## ZnAl2Se4 (I-42m), (101) surface, 14.6 Å film
r2SCAN results
ionization potential (IP): 6.27 eV

## Li2Cu2TiS4(001) (No. 121), slab thickness = 22.5 Å
r2SCAN results
ionization potential (IP): 3.92 eV